Relaxed structures from a DFT study of interstitial C near the interface of amorphous Al2O3 on amorphous InGaZn4O7

They can include metastable forms and reference structures, such as a clean host or a free molecule. Learned potentials proposed many of the starting structures, and made any amorphous part.

A periodic cell (Al104CGa22In22O310Zn88), relaxed in HSE06:
547
Lattice="11 11 0 -11 11 0 0 0 25.5228" pbc="T T T"
Zn 0.475 1.13 0.038
Al 3.655 12.365 0.027
Zn 3.595 15.429 0.008
Zn 3.902 4.421 0.069
Zn 2.438 6.8 0.054
Al -7.273 12.459 0.094
O -2.394 7.788 0.157
O -8.655 11.433 0.179
Zn 0.521 12.168 0.152
O 5.56 14.937 0.167
Al -0.277 4.564 0.324
Zn -0.414 7.914 0.444
Zn -5.902 8.686 0.374
Zn 5.146 8.687 0.38
Al -0.138 15.349 0.405
Zn 2.175 18.044 0.393
O -2.132 19.229 0.37
Ga -4.307 11.548 0.482
Ga 6.635 11.517 0.493
In -3.41 5.839 0.646
O 6.902 9.734 0.588
O -3.967 9.764 0.553
O 3.245 8.797 0.683
O -5.327 15.299 0.711
O -7.799 8.867 0.792
In -3.618 16.553 0.8
Zn -0.72 18.235 1.03
Zn -2.331 13.484 1.205
O 3.043 5.652 1.392
O -4.979 7.25 1.378
Zn 8.654 13.261 1.409
O 3.047 16.672 1.371
O 6.035 7.283 1.493
O 3.99 12.881 1.678
O -6.947 12.958 1.748
O -0.554 1.539 1.82
O -0.547 12.553 1.78
O -3.191 3.938 2.047
O -0.115 4.507 2.111
O 0.824 7.647 2.103
In -3.23 8.469 2.09
O -4.066 12.377 2.083
O 6.878 12.356 2.097
In 7.791 8.439 2.151
O 0.093 15.395 2.164
O 0.946 18.511 2.181
In 5.762 14.215 2.257
O -3.144 14.945 2.305
Zn -6.485 6.537 2.355
Zn 4.504 6.495 2.405
O -2.15 17.54 2.419
Zn 1.396 5.763 2.485
O -2.442 6.553 2.512
Zn 2.399 8.859 2.508
In -5.218 14.214 2.472
Zn 1.529 16.624 2.642
Zn -8.554 8.926 2.654
Zn -0.305 10.909 2.745
Zn 10.725 10.903 2.799
O -1.445 9.352 2.962
O 1.711 10.669 2.994
Ga -7.911 11.999 3.017
Ga 3.096 11.952 3.021
Zn 0.361 2.808 3.11
O -9.289 10.688 3.082
O -1.394 20.328 3.069
Zn 0.363 13.718 3.205
O 4.908 15.889 3.296
O 4.831 4.927 3.494
In -2.046 4.828 3.606
Zn -0.445 7.742 3.594
O -7.151 7.91 3.633
O 3.799 7.945 3.61
O -4.006 9.584 3.638
O 7.011 9.568 3.672
In -1.971 15.856 3.733
Zn -0.355 18.766 3.702
O 2.195 2.462 3.808
O -6.569 11.031 3.815
O 4.439 11.021 3.836
Zn -4.618 11.618 3.81
O 2.234 13.407 3.834
Zn 6.348 11.639 3.859
O 1.922 5.521 4.424
Zn 5.298 8.956 4.435
O 5.561 13.554 4.364
Zn -5.671 8.957 4.451
O -5.369 13.485 4.454
O 2.073 16.453 4.512
Ga -2.316 10.013 4.602
Ga 8.692 10.009 4.648
O -0.769 3.415 4.674
In 3.362 3.926 4.717
O -0.678 11.188 4.75
In 3.526 14.811 4.651
Zn -5.201 5.736 4.826
O 10.323 11.18 4.821
O -0.711 14.404 4.751
O 0.948 8.428 4.92
Zn 5.745 5.751 4.974
O -1.053 6.345 4.986
Zn 1.108 10.382 5.035
O -0.943 17.326 5.037
O 1.042 19.42 4.965
Zn 2.629 7.351 5.072
Zn -9.89 10.392 5.138
Zn 2.709 18.301 5.124
O -3.389 5.011 5.277
O -3.37 16.096 5.346
O -3.278 11.411 5.378
O 7.7 11.429 5.366
O -4.605 7.381 5.569
O 6.373 7.413 5.624
In 0.368 4.872 5.717
Zn -6.675 11.528 5.694
Zn 4.266 11.481 5.726
O -2.036 8.657 5.819
In 0.475 15.842 5.773
Zn -1.541 1.573 5.934
Ga -2.829 6.871 5.902
Zn -1.553 12.548 5.937
O -2.013 19.634 5.85
Ga -2.857 17.897 5.985
O 4.695 15.656 6.087
O -5.908 9.761 6.199
O 5.091 9.76 6.199
O 2.41 11.204 6.21
O -8.531 11.255 6.223
In -4.527 14.231 6.231
In 6.486 14.239 6.187
O -6.359 15.596 6.173
In -0.221 8 6.64
O 1.809 3.613 6.656
O 1.86 14.567 6.709
In -0.186 18.975 6.673
O -7.685 7.725 6.895
O 3.27 7.725 6.856
Zn -4.343 10.804 6.914
Zn 6.639 10.815 6.911
Zn 1.538 1.677 7.024
O 5.384 12.471 7.02
Zn 1.53 12.65 7.043
O -5.582 12.453 7.066
O -2.779 13.466 7.159
O 8.217 13.463 7.151
Zn -5.615 8.153 7.251
Zn 5.337 8.163 7.267
O 0.565 6.176 7.408
Zn -8.163 9.605 7.435
Zn 2.778 9.587 7.456
O 0.609 17.171 7.454
O -0.267 1.489 7.615
O -0.282 12.456 7.615
O 0.825 20.45 7.612
O -2.248 6.906 7.736
O 0.798 9.392 7.683
O -2.231 17.917 7.786
Zn 4.708 5.112 8.041
Zn 4.709 16.126 7.973
O -4.711 15.048 8.242
O 6.275 15.044 8.2
Zn 2.33 6.816 8.25
Zn 2.374 17.802 8.278
O -4.232 9.626 8.447
O 6.772 9.648 8.449
Ga 1.973 3.852 8.517
Zn -1.281 2.873 8.558
O -5.375 6.758 8.554
O 5.619 6.766 8.561
Zn -6.755 12.188 8.584
Zn 4.256 12.184 8.581
Zn -1.279 13.859 8.556
Ga 2.005 14.824 8.557
Zn 0.055 10.838 8.684
Zn 0.07 21.855 8.665
Zn -3.679 5.639 8.839
Zn -3.988 13.348 8.812
Zn 7.009 13.371 8.806
Zn -0.75 5.74 8.943
O -7.136 10.31 8.949
O 3.859 10.3 8.936
O -8.421 13.148 8.909
O 2.58 13.108 8.928
Zn -3.664 16.637 8.873
Zn -0.721 16.723 8.975
O 3.111 5.128 9.139
In -2.653 8.517 9.142
O 3.151 16.113 9.136
In 8.337 8.532 9.167
O 0.401 4.025 9.415
O -2.202 4.48 9.354
O 0.425 15.007 9.438
O -2.179 15.47 9.362
O -1.493 10.132 9.722
O 9.524 10.142 9.708
O 2.417 7.709 9.907
O -5.307 12.406 9.947
O 5.7 12.411 9.941
O 2.418 18.711 9.919
Zn -5.289 10.242 10.097
Zn 5.704 10.247 10.092
O -2.425 13.038 10.087
O 8.573 13.053 10.087
O -0.53 7.124 10.276
O -9.811 10.989 10.284
O 1.187 10.973 10.296
O -0.519 18.123 10.294
O -3.449 7.106 10.426
Zn -5.461 7.29 10.412
Zn 5.537 7.291 10.414
O -3.449 18.102 10.439
In -8.141 9.619 10.697
In 2.857 9.615 10.698
Ga -2.429 11.375 10.848
Ga 8.573 11.382 10.826
In -8.834 12.707 10.989
In 2.16 12.694 11.006
Ga -2.577 3.693 11.108
Ga 1.103 7.267 11.074
Ga -2.564 14.672 11.113
Ga 1.113 18.261 11.093
Zn 3.471 5.117 11.222
Zn 3.481 16.112 11.234
O -6.226 8.854 11.263
O 4.776 8.855 11.263
Zn 0.401 4.406 11.378
Zn -0.206 9.982 11.42
O -3.825 10.397 11.387
O 7.191 10.378 11.359
Ga -5.577 13.469 11.4
Ga 5.411 13.473 11.402
O -4.382 14.892 11.363
O 6.607 14.897 11.367
Zn 0.417 15.394 11.4
Zn -0.198 20.996 11.407
O 3.715 14.187 11.54
O -7.274 14.193 11.559
Zn -2.003 6.964 11.73
Zn -1.992 17.949 11.734
O -7.515 11.32 11.832
O 3.498 11.315 11.835
O -1.4 4.943 11.851
O 4.948 6.141 11.949
O -1.393 15.928 11.856
O -6.053 6.152 11.954
O 1.705 5.766 12.061
O 1.199 8.811 12.059
O 1.714 16.761 12.072
O 1.2 19.825 12.052
O 0.733 2.664 12.158
O -1.204 11.428 12.197
O 9.783 11.429 12.191
O 0.742 13.654 12.177
O -1.6 8.649 12.669
O -1.602 19.642 12.668
Zn -4.535 5.307 12.781
Zn -4.525 16.299 12.772
O -2.542 2.65 12.893
O -2.546 13.62 12.885
Zn 4.726 7.842 12.982
Zn -6.281 7.853 12.989
Zn -3.265 9.577 13.037
Zn 7.752 9.586 13.02
Ga -0.816 1.99 13.124
O -5.376 12.626 13.141
O 5.64 12.628 13.137
Ga -0.808 12.981 13.145
Al -6.886 11.523 13.433
Al 4.131 11.535 13.432
O -3.014 6.234 13.628
O -3.004 17.219 13.63
Zn 0.016 8.581 13.702
Zn 0.024 19.576 13.686
Zn -1.347 5.292 13.798
Zn -1.332 16.27 13.8
O 3.004 7.533 13.881
O 2.996 18.528 13.896
Al 2.001 6.072 14.005
Zn -6.708 14.256 13.995
Al 1.991 17.067 14.039
Zn 1.566 2.683 14.137
O -4.676 8.325 14.123
O 6.328 8.29 14.133
Ga -3.891 13.412 14.108
Ga 7.104 13.447 14.108
Zn 4.292 14.272 14.075
O 2.727 4.436 14.219
O 0.224 6.665 14.238
Zn 1.575 13.671 14.163
O 2.709 15.43 14.25
O 0.206 17.664 14.214
O 4.223 9.977 14.345
O -7.815 12.654 14.301
O 3.207 12.658 14.315
O -4.82 15.061 14.329
O 6.161 15.079 14.344
O 0.184 1.253 14.424
O -0.469 3.743 14.386
O -6.784 9.977 14.356
O 0.207 12.229 14.429
O -0.491 14.694 14.38
O -3.803 10.631 14.622
O 7.196 10.614 14.606
O 1.231 20.621 14.846
Al 2.85 8.914 14.947
O 1.233 9.618 14.866
Al -3.458 7.306 14.984
Al -8.153 8.91 14.961
Al -3.418 18.305 14.974
Al 5.783 9.737 15.249
Al -5.218 9.75 15.275
Al -10.657 10.988 15.54
Al 0.357 10.994 15.579
O -1.988 7.813 15.848
O -3.234 12.884 15.766
O 7.774 12.884 15.756
O -1.941 18.805 15.842
O 9.691 10.407 15.939
O 4.38 5.699 15.986
O 1.843 6.011 15.982
O -1.304 10.418 15.973
Al -2.891 11.181 15.988
Al 8.11 11.178 15.963
Al -5.126 15.724 16.041
O 4.3 16.7 16.038
O 1.769 17.001 15.991
Al 0.135 17.703 16.037
Al -0.246 3.783 16.098
Al 2.972 4.425 16.104
Al 0.202 6.702 16.053
O -6.441 14.239 16.124
Al -0.281 14.743 16.096
Al 5.857 15.79 16.064
O 1.485 3.252 16.23
O -4.251 6.391 16.232
O 4.573 14.265 16.17
Al 2.921 15.457 16.161
O 1.464 14.263 16.259
O -4.066 17.323 16.297
O -0.972 16.394 16.508
O -0.884 5.425 16.604
O -7.839 8.405 16.609
O 3.176 8.383 16.589
O -5.701 11.143 16.561
O 5.312 11.156 16.551
O -4.627 8.916 16.734
O 6.359 8.878 16.696
O -3.615 4.174 16.97
Al -1.297 8.949 16.963
O -3.677 15.107 16.997
Al -1.274 19.96 16.96
O 0.308 8.18 17.059
O -10.156 11.513 17.061
O 0.901 11.54 17.075
Al -6.211 12.762 17.058
Al 4.822 12.788 17.09
O 0.315 19.174 17.069
O -1.18 2.902 17.222
O -1.165 13.801 17.219
Al 3.491 6.496 17.35
Al -2.577 16.419 17.392
Al 3.482 17.495 17.446
Al 1.582 1.97 17.473
Al 1.596 13.012 17.526
Al -3.072 13.502 17.542
Al 7.949 13.548 17.497
Al -2.446 5.359 17.553
O 7.721 10.992 17.7
O -3.299 11.062 17.735
Al -4.613 7.456 17.806
Al 6.418 7.482 17.823
Al 1.894 8.62 17.823
Al 1.896 19.651 17.837
O 3.068 4.721 17.887
O -7.759 12.503 17.894
O 3.27 12.552 17.927
Al -4.954 10.26 18.008
Al 6.066 10.255 17.961
O 3.017 15.743 17.953
O -4.92 13.333 18.189
O 6.148 13.348 18.189
O 5.036 6.532 18.405
O -6.004 6.552 18.463
O -3.233 6.596 18.554
O 2.394 7.152 18.593
O -3.172 17.659 18.61
O -1.564 9.436 18.653
O 2.399 18.221 18.668
O -1.578 20.365 18.656
O -8.823 10.042 18.842
O 2.217 10.012 18.794
O 1.043 2.923 18.851
O 1.068 13.95 18.917
O -1.855 15.556 18.937
O 8.782 12.887 19.038
Al -0.829 3.058 19.093
O -1.85 4.567 19.118
O -5.096 8.827 19.096
O 5.935 8.824 19.055
O -2.236 12.912 19.112
Al -0.815 14.068 19.066
Al -2.091 11.146 19.234
Al 8.912 11.123 19.2
Al 3.301 11.333 19.2
O 5.058 11.132 19.305
Al -7.721 11.359 19.258
Al 2.398 4.139 19.369
O -5.96 11.155 19.355
Al 2.451 15.201 19.508
Al -5.483 14.034 19.668
Al 5.711 14.15 19.678
Al -1.034 8.511 20.044
O -7.251 14.051 20.04
Al -2.544 16.716 20.009
O -4.58 4.733 20.059
O 1.1 5.213 20.078
Al -5.857 5.961 20.12
Al 5.103 5.985 20.064
O 0.692 8.386 20.053
O 3.92 14.163 20.114
O 1.112 16.318 20.093
Al -1.077 19.412 20.054
Al -2.847 5.63 20.152
O -0.317 11.248 20.242
O 0.659 19.441 20.161
Al 1.984 6.913 20.294
O 10.558 11.172 20.269
O -4.802 15.596 20.259
Al -9.893 10.141 20.4
Al 1.182 10.108 20.378
Al 1.972 17.991 20.375
O -1.73 7.021 20.465
Al 4.953 8.72 20.518
O -3.282 10.803 20.535
O 7.704 10.903 20.489
O 3.487 5.668 20.605
Al -6.042 8.677 20.595
O -1.257 17.762 20.559
O 2.433 11.4 20.732
O 3.523 16.632 20.69
O -8.667 11.448 20.777
Al 6.069 11.401 20.834
O -0.425 2.939 20.932
O 3.236 8.397 20.915
Al -4.921 11.376 20.922
O -0.491 14.078 20.922
O -7.775 8.381 21.036
O -5.215 13.107 21.13
O 5.913 13.128 21.101
O -5.227 7.197 21.231
O 5.77 7.245 21.187
O -2.102 19.878 21.439
Al 0.587 4.271 21.454
Al 0.471 15.45 21.459
O -1.475 9.203 21.629
O 5.29 10.012 21.625
Al -0.253 12.462 21.613
Al -0.244 1.344 21.702
O -5.777 10.018 21.677
O -2.98 16.596 21.707
Al -6.949 13.691 21.827
Al 4.311 13.671 21.829
O -2.647 5.555 22.027
O 2.224 3.72 22.105
O 1.751 6.667 22.096
Al 8.353 10.478 22.118
O 2.087 14.828 22.061
Al -2.026 7.314 22.188
Al -2.595 10.496 22.199
Al -4.461 15.519 22.201
O 1.769 17.685 22.202
Al -1.966 18.199 22.202
O 1.032 9.941 22.309
O 0.786 21.127 22.319
Al 3.274 5.393 22.473
Al 2.38 11.295 22.509
O -1.737 12.101 22.477
O 9.223 12.089 22.513
O -6.254 15.202 22.484
Al 3.224 16.387 22.54
Al -8.705 11.324 22.572
Al 2.806 8.174 22.664
O -7.112 12.171 22.738
O 3.984 12.152 22.674
O 4.704 15.134 22.801
Al 2.876 19.116 22.816
O -0.226 4.802 22.944
O -4.182 11.383 22.881
O 6.818 11.359 22.925
O 1.105 12.562 22.858
O -0.402 15.983 22.946
O 1.066 1.618 23
Al 5.782 7.333 23.015
O -3.411 7.975 23.002
O -3.267 14.419 23.019
Al -5.088 7.278 23.109
O -6.869 6.897 23.238
O 4.072 6.964 23.154
Al -2.052 4.59 23.338
O -0.623 7.501 23.274
Al 5.085 10.611 23.34
O -0.578 18.615 23.264
Al -0.384 9.314 23.351
Al -5.968 10.628 23.387
Al -3.103 12.722 23.426
O 7.549 14.381 23.399
O -7.83 9.904 23.511
O 3.283 9.872 23.461
Al 7.896 12.654 23.524
Al 0.747 6.36 23.61
O -4.643 16.712 23.628
O -3.224 18.389 23.577
Al -0.316 20.367 23.603
O 8.917 9.855 23.721
Al 1.758 14.186 23.741
Al -2.051 15.607 23.683
Al 0.721 17.403 23.698
Al 1.74 3.287 23.872
O -2.041 9.966 23.865
O 5.894 8.891 23.974
Al 6.042 15.252 23.99
O 2.315 5.157 24.068
O -5.281 8.933 24.084
O 2.245 16.11 24.112
O -4.478 5.918 24.195
O 1.834 7.932 24.169
C -3.363 17.054 24.172
O 1.752 19.009 24.298
Al -3.283 8.913 24.554
Al 7.798 8.909 24.699
O 3.195 13.747 24.658
O -7.772 13.855 24.737
Al 2.14 9.585 24.989
O 5.068 11.432 25.03
O 0.38 21.113 25.043
O 0.48 3.131 25.148
O -1.903 4.729 25.112
O 0.3 9.649 25.061
Al -8.846 9.746 25.101
O -5.908 11.479 25.055
O -3.041 12.548 25.146
O 0.61 14.025 25.082
O 8.038 12.424 25.244
O 0.365 6.142 25.393
O -1.785 15.096 25.389
O 0.249 17.005 25.429
O 2.244 11.318 25.506
